Simulation summary

Formula & Symmetry & Method & Remark & Formation energy [eV/atom] \\
\hline
InAl$_6$N$_7$ & Imm2 & vdW-DF2 & - & -1.35 \\
LaScNiP$_2$ & P6$_3$mc & r2SCAN+rVV10 & doubtful: it includes the strain energy of another functional's geometry & -1.51 \\
Ti$_3$Se & Cmcm & DFT (PBEsol) & - & -0.71 \\
La$_2$Ni$_3$Si$_2$ & C2/m & DFT-LDA & doubtful: it includes the strain energy of another functional's geometry & -0.57 \\